Calculated properties

At the r2SCAN level, a neutral interstitial lithium atom (Li_{i}) in MoO3 (molybdenum trioxide) (Pnna) (supercell size: 32 atoms) shows a largest shift of a host atom of 0.334 Å.

According to r2SCAN, substitutional iron on the bismuth site (FeBi) in trirutile MgBi2O6 (substitution level 1/8) has a substitution energy of 0.33 eV.

According to r2SCAN+rVV10, substitutional mercury on the gallium site (HgGa) in CdGaNO (Pca21) (substitution level 1/8) has a substitution energy of 5.40 eV.

At the SevenNet-l3i5+D3(BJ) (machine-learned potential) level, In3Ga3SSe5 (Cm) shows a shear modulus (Hill average) of 11.48 GPa, a Young's modulus (Hill average) of 30.20 GPa and a Poisson's ratio (Hill average) of 0.316.

According to r2SCAN, the neutral sulfur vacancy (VS) (site 1 of 5) in Mo3ReS5Se3 (Cm) (supercell size: 24 atoms) (remark: doubtful: the cells may differ in a second way, such as a distortion that only some of them made, so their differences needn't come from the stated change) has a density of states within about 0.4 eV of the Fermi level of 0.332 states/eV per atom.

At the SOGGA level, Lu substituting for Ba in Ba2RuN2 (I4/mmm) (1 in 10) shows a substitution energy of -0.72 eV.

According to SevenNet-0 (machine-learned potential), InGa2AlP2As2 (Fmm2) has a transverse speed of sound in a polycrystal of 2.588 km/s and an elastic Debye temperature of 301.3 K.

At the r2SCAN level, a substitutional iridium impurity at the bismuth site in tetragonal zircon BiVO₄ (I4₁/amd) (1/6 substitution) shows a lattice constant c of 6.391 Å, a mean distance from the doped site to its 8 nearest neighbours of 2.298 Å and a change in volume per atom of -2.192 %.

According to RPA@r2SCAN, Ti6CuNi (P4/mmm) has an energy of mixing from Ti3Cu and Ti3Ni in the P4/mmm structure of 6.938 meV/atom.

According to PBEsol, Sr2Cu4GeP3 (P-4m2) has a density of states within about 0.4 eV of the Fermi level of 0.294 states/eV per atom.

At the r2SCAN level, a (100) slab of CaBe2N2 (I4/mcm) (8.3 Å slab) shows a calculated smallest direct gap of 2.418 eV.

At the PET-OMAD-S (machine-learned potential) level, Pt3SeTe5 (P31m) (remark: without LO-TO splitting) shows a top optical phonon of 181 cm-1.

At the r2SCAN level, substitutional hafnium on the barium site (HfBa) in BaAuZn2Ga (I4mm) (substitution level 1/5) shows a density of states within about 0.4 eV of the Fermi level of 0.426 states/eV per atom.

According to r2SCAN, PdAu6Sn (P-6m2) has a lattice constant a of 5.836 Å and a lattice constant c of 4.817 Å.

At the r2SCAN+rVV10 level, W3Mo2S6Se4 (Cm) (remark: doubtful: it includes the strain energy of another functional's geometry) shows an energy of formation of -0.87 eV/atom.

According to r2SCAN, a (100) slab of TiNbCN (C2/m) (8.7 Å slab) has a surface energy of 1.54 J/m2.